slab model of the monoclinic ZrO2 (010) surface (P21/c, free-standing, 6 cation layers), 27 Å² surface cell, 2 O swapped for NH on each of the top and bottom faces / one-shot HSE06 on r²SCAN+rVV10 orbitals and geometries (remark: not checked against measurements; sensitive to the arrangement of H; the k-mesh can miss a band edge) / electron affinity (from the bulk band edge, mean of both faces): 1.36 eV
amorphous In-Ga-Zn oxide (In:Ga:Zn = 10:1:1), In atom (bonded to 5 O; 3.69 Å from the defect) at an O vacancy (charge +2; the missing O was bonded to 3 In; nearest metals In at 1.9 Å, In at 2.2 Å, In at 2.6 Å, In at 3.5 Å and In at 3.7 Å) / r²SCAN (remark: such values missed their lab check, which had only other elements; a learned potential made the glass; the structure isn't a minimum in HSE06; includes a lasting rearrangement of the glass) / quadrupole coupling C_Q of ¹¹⁵In: -218 MHz / field-gradient asymmetry η: 0.46
GeAsSe [Pnna], interstitial O, in the growth that favours it most, with chemical potentials relative to the elements of -2.69 eV for O / r²SCAN+rVV10 with HSE06 band edges (remark: a lower state may be missing; not checked against measurements) / formation energy with Fermi level at valence band top (charge 0): 1.80 eV / formation energy with Fermi level at valence band top (charge -1): 4.02 eV / formation energy with Fermi level at valence band top (charge -2): 5.64 eV / formation energy with Fermi level in mid gap: 1.80 eV
the gas-phase dissociative electron attachment e⁻ + Ru(EtCp)Me(CO) → RuMe(CO)⁻ + EtCp / ωB97M-V//ωB97X-D3(BJ) (remark: not checked against measurements; a ground state's spin is unsure) / thermochemical threshold energy at 0 K: 2.70 eV
LaRu2As2 [I4/mmm], r2SCAN structure / HSE06 + Boltzmann transport with a constant mean free path (remark: not checked against measurements) / transverse orbital magnetoresistance Δρ/ρ (averaged over three axes, with field times mean free path at 100 T nm): 0.51 % / transverse orbital magnetoresistance Δρ/ρ (averaged over three axes, with field times mean free path at 1000 T nm): 19 % / longitudinal orbital magnetoresistance Δρ/ρ (averaged over three axes, with field times mean free path at 100 T nm): 0.24 % / longitudinal orbital magnetoresistance Δρ/ρ (averaged over three axes, with field times mean free path at 1000 T nm): 12 %
the gas-phase dissociation Ru(C4H6)(CO)3⁻ (rearranged) → Ru(CO)3⁻ + 1,3-C4H6, ligand: butadiene / ωB97M-V//ωB97X-D3(BJ) (remark: not checked against measurements) / dissociation energy at 0 K: 1.49 eV
an isolated pair of neutral Xe and Hf atoms, lowest electronic state found, spin-unrestricted / scalar-relativistic r²SCAN / net number of unpaired spins (0.4 Å apart): 2 / net number of unpaired spins (0.5 Å apart): 2 / net number of unpaired spins (0.6 Å apart): 0.00 / net number of unpaired spins (0.7 Å apart): 0.00 / net number of unpaired spins (0.8 Å apart): 0.00 / net number of unpaired spins (0.9 Å apart): 0.00
hexafluorobutadiene adsorbed on Ru(0001), with a quarter layer of O in hcp hollows (2×2), coverage 0.99 per nm², intact / r²SCAN+rVV10 (remark: not checked against measurements; at best metastable, as a reacted form is lower in r2SCAN+rVV10; a bond of the surface opens) / adsorption energy (negative if bound): -2.32 eV
gallium zinc oxide (amorphous, 1 Ga per 2 Zn), Zn atom (bonded to 4 O; 3.79 Å from the defect) at an O vacancy (charge 0; the missing O was bonded to 1 Ga and 2 Zn; nearest metals Ga at 1.5 Å, Zn at 1.6 Å, Zn at 2.0 Å, Ga at 3.1 Å and Zn at 3.6 Å) / r²SCAN (remark: not checked against measurements; a learned potential made the glass; with the core hole its sign may differ) / initial-state Zn 1s binding-energy shift (relative to its element's mean in the defect-free film): 0.39 eV / initial-state Zn 1s binding-energy shift (relative to the same atom without the defect): -0.01 eV
cristobalite-like GeSe2 [I-42d], sulfur dopant on a selenium site / HSE06 (remark: this charge state isn't settled) / distance from the S atom to its nearest neighbour, Ge (charge 0): 2.24 Å / displacement of the S atom from the lattice site (charge 0): 0.13 Å / distance from the S atom to its nearest neighbour, Ge (charge -2): 2.23 Å / displacement of the S atom from the lattice site (charge -2): 0.20 Å
amorphous InGaZnO_x (In/Ga/Zn molar ratio 1/1/4), In atom (neighbours O at 2.09, 2.11, 2.12, 2.13 and 2.21 Å; nearest metal Zn at 2.98 Å; 3.13 Å from the defect) at interstitial H (charge 0; as H on metal; nearest metals Zn at 1.8 Å, Zn at 1.8 Å, Ga at 3.1 Å, In at 3.1 Å and Zn at 3.2 Å) / r²SCAN (remark: a learned potential made the glass; the structure isn't a minimum in HSE06; this form is never the stable one in HSE06) / net s spin on the atom (in its PAW sphere): -0.002 electrons / net p spin on the atom (in its PAW sphere): -0.002 electrons / net d spin on the atom (in its PAW sphere): 0.000 electrons
α-quartz SiO2 [P3221], defect pair of a fluorine interstitial and a phosphorus dopant on a silicon site, charge +1, spin 1/2, about C1 symmetry, nucleus: P with 4 O at 1.51 to 1.53 Å, part of the defect, 6.15 Å from the atom with the most spin / r²SCAN on HSE06 geometries (remark: HSE06, which gave the structure, may spread the hole too far) / net spin on the atom (in its Voronoi cell): 0.000 electrons
clean Cu(111), O atom (in CO; bonded to C) of the adsorbed product of the step Mo(CO)6 → Mo(CO)5* + CO*, areal coverage of 1.14 per square nanometer / RPBE ΔSCF on r²SCAN+rVV10 geometries (remark: its lab check passed, but had no case like this; the product may have lower forms) / core-level O 1s binding energy (from the Fermi level, calibrated to one measured line): 531.32 eV
bare monoclinic WO3(001) substrate, ordered monolayer of the carboxylic acid C3H6O2 (R-COOH → RCOO* + H*, R = ethyl, H* on a surface anion), molecular coverage 1.84 nm⁻², 1 per periodic cell / BEEF-vdW on rev-vdW-DF2 geometries (remark: this kind of calculation missed its lab check; such changes were mostly too negative; protons moved, so the layer isn't quite the equation's product) / change in work function on coating (the step in the vacuum level, with no band bending): -1.42 eV
single Sc atom on unsupported graphene with one V_C point defect / HSE06+rVV10 on r²SCAN+rVV10 geometries (remark: the same calculation in r2SCAN+rVV10 missed its lab check) / binding energy (at its deepest site, against the free atom, positive if bound): 6.42 eV / energy relative to the free atom (at the transition state for passing through): -1.99 eV / energy relative to an adatom on the pristine sheet (at its deepest site): -5.22 eV / energy relative to an adatom on the pristine sheet (at the transition state for passing through): -0.79 eV
one extra H2O molecule (intact or dissociated into two OH groups) in amorphous In-Ga-Zn-O (In:Ga:Zn = 1:3:6), at a site beside a void where it rests at charge 0 as two hydroxyls, with O bonded to Zn at 2.02 Å, Zn at 2.12 Å, In at 2.28 Å, and O bonded to Zn at 1.97 Å, Ga at 1.99 Å, Fermi level at the conduction band minimum, against water vapour / HISS (remark: a learned potential made the glass; not checked against measurements, and a related check on crystals missed; without dispersion; one site in one model) / formation energy (charge 0): -1.06 eV